## pristine Ru(0001) slab, band of the skeletal bend at C bonded to Co, O and three Ru (one mode per cell) at the reacting site after the step CoCp(CO)2 → Co(C5H5)(CO)* + CO*, in-plane cell area of 1.0 nm²
GGA-PBEsol results
remark: not checked against measurements; the product may have lower forms
infrared intensity (per cell, field normal to the surface): 0.0 km/mol

## amorphous InGaZnO4 slab bearing 6.9 OH per square nanometer of surface, band of the bend of OH bonded to two Zn (mixed with the twist of SiH2 bonded to two O; the higher in wavenumber of 2 such; one mode per cell) at the reacting site after the step O-H* + O-SiH2(NEt2)* → (O)2SiH2* + HNEt2 (earlier: SiH2(NEt2)2 binds at O-H and loses NEt2 as HNEt2), in-plane cell area of 1.2 nm²
GGA-PBEsol results
remark: not checked against measurements; one small patch, and a learned potential made the glass; the product may have lower forms; rough, from few k-points
infrared intensity (per cell, summed over both in-plane directions): 200 km/mol

## bare Mo(110), band of the antisymmetric C-H stretch of CH3 bonded to three Mo (the lower in wavenumber of 2 such; one mode per cell) at the reacting site before the step Me* + H* → CH4 (earlier: CH4 dissociates at a bond to H), 1.1 nm² cell
r²SCAN+rVV10 results
remark: not checked against measurements
infrared intensity (per cell, field normal to the surface): 0.0 km/mol

## amorphous SiO2 slab bearing 4.1 OH per square nanometer of surface, band of the O-H stretch of hydrogen-bonded OH bonded to Si (the lower in wavenumber of 2 such; one mode per cell) at the reacting site after the step (O)2Hf(NEtMe)2* + H2O → (O)2Hf(NEtMe)(OH)* + HNEtMe (earlier: Hf(NEtMe)4 binds at O-H and loses NEtMe as HNEtMe, then the grafted group loses NEtMe as HNEtMe to another O-H), in-plane cell area of 1.5 nm²
GGA-PBEsol results
remark: not checked against measurements; one small patch, and a learned potential made the glass; the product may have lower forms; rough, from few k-points
infrared intensity (per cell, summed over both in-plane directions): 3400 km/mol

## dimerized Si(100)-(2×1) slab with one Si–OH and one Si–H bond per dimer (all Si–OH on the same side of the row), band of the N-C stretch of CH3 bonded to N (mixed with the N-C stretch of CH2 bonded to C and N; C-C stretch of CH3 bonded to C; the higher in wavenumber of 2 such; one mode per cell) at the reacting site after the step O-H* + Hf(NEtMe)4 → O-Hf(NEtMe)3* + HNEtMe, in-plane cell area of 1.2 nm²
r²SCAN+rVV10 results
remark: not checked against measurements; the product may have lower forms
infrared intensity (per cell, field normal to the surface): 19 km/mol

## (-111) facet of monoclinic HfO2 hydroxylated to 2.3 terminal and 2.3 bridging OH sites per nm², band of the rock of CH2 bonded to two C (mixed with the rock of CH3 bonded to C; one mode per cell) at the reacting site after the step O-H* + Ru(EtCp)(dmpd) → O-Ru(EtCp)* + Hdmpd (dmpd = 2,4-dimethylpentadienyl), in-plane cell area of 1.3 nm²
GGA-PBEsol results
remark: not checked against measurements; the product may have lower forms
infrared intensity (per cell, field normal to the surface): 1.8 km/mol

## β-Si3N4(0001) with surface densities of 6.0 nm⁻² for NH2 and 6.0 nm⁻² for NH, band of the symmetric N-H stretch of NH2 bonded to Si (one mode per cell) at the reacting site after the step N-H* + Hf(NMe2)4 → N-Hf(NMe2)3* + HNMe2, in-plane cell area of 1.5 nm²
rev-vdW-DF2 results
remark: not checked against measurements; the product may have lower forms
infrared intensity (per cell, field normal to the surface): 0.7 km/mol

## hydroxylated α-Al2O3(0001) with a bridging OH density of 15.3 nm⁻², band of the bend of CH bonded to two C and Ru (mixed with the bend of OH bonded to two Al; the 5th highest in wavenumber of 5 such; 6 modes per cell) at the reacting site after the step O-H* + RuCp2 → O-Ru(C5H5)* + CpH, in-plane cell area of 1.4 nm²
rev-vdW-DF2 results
remark: not checked against measurements; the product may have lower forms
infrared intensity (per cell, field normal to the surface): 97 km/mol